First-principles data

Compound, Method, Smallest cross-interface atomic separation [Å], Interface dipole [eV]
fcc Ag(111)/paraelectric BaAl2O4(0001) interface, r²SCAN+rVV10, 2.60, 0.509